Simulation summary

Crystal	Symmetry	Theory	Enthalpy of formation [eV per atom]
Rb2CaCl4	I4/mmm	PBEsol	-2.2